Computed values

[r²SCAN] BP (boron phosphide) (space group F-43m, No. 216), stretched along [100], otherwise unconstrained (remark: past the first instability in r2SCAN): interatomic distance of the most elongated B-P neighbor pair at 30% strain in tension = 2.173 Å, interatomic distance of the most elongated B-P neighbor pair at 32.5% strain in tension = 2.193 Å, interatomic distance of the most elongated B-P neighbor pair at 35% strain in tension = 2.211 Å, interatomic distance of the most elongated B-P neighbor pair at 37.5% strain in tension = 2.231 Å, interatomic distance of the most elongated B-P neighbor pair at 40% strain in tension = 2.246 Å
[r2SCAN+rVV10//rev-vdW-DF2] Hf(CpH)(NH2)Cp adsorbed on Hf/N-terminated HfN(100) (remark: the same calculation in rev-vdW-DF2 missed its lab check): formation energy taking Hf(s), CH₄(g), NH₃(g) and H₂(g) as the reference states = 8.09 eV
[GGA-PBEsol] SrTiO₃ (perovskite, 8 f.u. cell, 2 Na in place of Sr, 2 Ta in place of Ti), single SQS, zero stress, space group Cm, pseudocubic a ≤ b ≤ c (remark: not checked against measurements; the cell is polar, so this may be a frozen ferroelectric's response; omits the quantum motion that keeps real SrTiO3 non-polar; includes local shifts around the defects): point-charge polarization with formal ionic charges = 15.1 μC cm⁻²
[r2SCAN with HSE06 band edges] rhombohedral lanthanum aluminum oxide (space group R-3c, No. 167), arsenic interstitial (Asᵢ), optimal growth conditions for doping, As at 0 eV on a chemical-potential scale where the pure element is 0 (remark: a lower state may be missing; the guest may have taken a host atom's site; not converged with the cell's size; not checked against measurements): ΔEf(q = -3) with the Fermi energy at the VBM = 22.51 eV
[ωB97M-V//ωB97X-D3(BJ)] gas-phase dissociative ionization e⁻ + MnCp(CO)(CNMe) → MnCp(CNMe) + CO⁺ + 2 e⁻, CNMe: methyl isocyanide (remark: not checked against measurements; a ground state's spin is unsure; spin-contaminated): thermochemical threshold at 0 K = 14.98 eV
[r2SCAN+rVV10 on r2SCAN geometries] an extra Ni atom in fluorosilicate glass (SiOF) with 7% F, charge -1, Fermi level at mid-gap, mean over cells' lowest sites (remark: not checked against measurements; the glass is a bond-switching model): insertion energy relative to bulk Ni = 4.82 eV, solution energy relative to a free Ni atom = -0.03 eV
[ωB97M-V//ωB97X-D3(BJ)] intermediate of the gas-phase ligand exchange Zr(N(CH3)2)4 + BH3 → ZrH(N(CH3)2)3 + BH2N(CH3)2, S = 0, new bonds formed and old bonds not yet broken (remark: not checked against measurements): relative enthalpy ΔH at 298 K (isolated reactants taken as zero) = -214.9 kJ/mol
[GGA-PBEsol] TiSi₂ (titanium disilicide) (space group Fddd, No. 70), randomly distributed W_Ti substitutional defects, 9% of Ti sites, equivalent to 2.9 per 100 total lattice sites: shortest W–W distance = 3.18 Å, closest W···Ti contact = 3.15 Å, closest W···Si contact = 2.54 Å, shortest Ti–Ti distance = 3.15 Å, closest Ti···Si contact = 2.52 Å, shortest Si–Si distance = 2.49 Å